compound  symmetry  functional  remark  energy of mixing from Ge4Si3C and Sn4Si3C in the R3m structure [meV/atom]
monoclinic C2 Ge1 Si6 Sn7  Pm, monoclinic  SG4  doubtful: it includes the strain energy of another functional's geometry  -1.752